DFT results

At the MGGAC level, a neutral vacant P site (VP) (site 1 of 6) in In2GaAl3P6 in P3m1, trigonal (36-atom cell) (remark: doubtful) shows a total magnetization of the cell of 1.019 Bohr magnetons.
At the DFT (PBEsol) level, Sn at the P position (SnP) (site 8 of 8) in γ-MnP4 (1 in 32) (remark: doubtful: the moment doesn't fit the electron count, so bands are partly filled on this k-mesh) shows a total magnetization of the cell of 0.774 Bohr magnetons and a largest atomic spin magnetic moment of 0.207 Bohr magnetons.
According to hybrid DFT (HSE06), Mg at the In position (MgIn) (next to 1 P and 3 Sb) in In2Al3P3Sb2 in R3m, rhombohedral (1 in 8) (remark: doubtful) has a total magnetization of the cell of 0.000 Bohr magnetons and a largest atomic spin magnetic moment of 0.000 Bohr magnetons.
According to r²SCAN+D3(BJ), La at the Nb position (LaNb) in B-Nb2O5 in C2/c, monoclinic (1 in 8) has a total magnetization of the cell of 2 Bohr magnetons and a largest atomic spin magnetic moment of 1.090 Bohr magnetons.
At the r²SCAN+D3(BJ) level, P substituting for Se in skippenite (Bi2Se2Te) in R-3m (1 in 14) (remark: doubtful) shows a total magnetization of the cell of 0.500 Bohr magnetons and a largest atomic spin magnetic moment of 0.136 Bohr magnetons.
According to DFT (LDA), Ag at the Mg position (AgMg) (site 1 of 2) in ordered Mg0.5Cd0.5Te in R3m, rhombohedral (1 in 8) (remark: doubtful) has a total magnetization of the cell of 0.001 Bohr magnetons and a largest atomic spin magnetic moment of 0.000 Bohr magnetons.
At the DFT (r2SCAN) level, Mo at the Zn position (MoZn) in wurtzite ZnSe in P6_3mc, hexagonal (1 in 18) (remark: doubtful: a missing or small moment may come from starting with too little spin, or none) shows a total magnetization of the cell of 0.000 Bohr magnetons and a largest atomic spin magnetic moment of 0.014 Bohr magnetons.
At the AK13 level, Ni at the Cu position (NiCu) in CuWO3F2 in P2_1/m, monoclinic (1 in 4) (remark: doubtful) shows a total magnetization of the cell of 3 Bohr magnetons and a largest atomic spin magnetic moment of 1.760 Bohr magnetons.
At the mBJ level, Au at the Tl position (AuTl) in Cs2NaTlF6 in Fm-3m, cubic (1 in 4) shows a total magnetization of the cell of 2 Bohr magnetons and a largest atomic spin magnetic moment of 1.073 Bohr magnetons.
At the N12 level, a neutral O interstitial (O_i) in Ga2MnWO8 in Cmmm, orthorhombic (24-atom cell) shows a total magnetization of the cell of 6 Bohr magnetons and a largest atomic spin magnetic moment of 2.578 Bohr magnetons.
According to PBEsol+D3(BJ), Na at the Ba position (NaBa) in Ba2CaS3 in P-3m1, trigonal (1 in 8) (remark: doubtful: the moment doesn't fit the electron count, so bands are partly filled on this k-mesh) has a total magnetization of the cell of 0.665 Bohr magnetons and a largest atomic spin magnetic moment of 0.043 Bohr magnetons.
According to AM05, Ag at the Mn position (AgMn) in beta-Mn3Al9Si (1 in 6) (remark: doubtful) has a total magnetization of the cell of 4.018 Bohr magnetons.